First-principles data

According to vdW-DF2, Rb2LiIrI5Br (Cm) has an electron effective mass of 0.93 mₑ.